Calculated properties

- monoclinic Cu2ZrO4 (P2): r²SCAN largest atom-resolved magnetic moment 0.60 Bohr magnetons, μ0M 0.00 T, lowest energy among non-FM spin configurations, referenced to FM -50 meV per magnetic atom